Crystal & System & Functional & Shortest O_ads–Ta_surf bond distance [Å] \\
\hline
OH adsorbed on bare TaC(100) & coverage 0.78 per nm², intact & RPBE & 1.96 \\